compound & functional & remark & activation energy from the adsorbed reactant [eV] \\
\hline
reaction RuO(EtCp)* → Ru(EtCp)* + O* on Ru(10-11) & optB88-vdW//rev-vdW-DF2 & the same calculation in rev-vdW-DF2 missed its lab check & 0.16 \\